Calculated properties

Crystal & Space group & Case & Theory & Remark & Substitution energy [eV] \\
\hline
AgC4N3 & Ima2 & Ge incorporated on the N sublattice (site 1 of 2), 1-in-12 replacement & rVV10 & - & 2.78 \\
rhombohedral Bi2Se3 & - & Al incorporated on the Bi sublattice, 1-in-14 replacement & PET-OMat-S (machine-learned potential) & doubtful: it includes the strain energy of another functional's geometry & -0.68 \\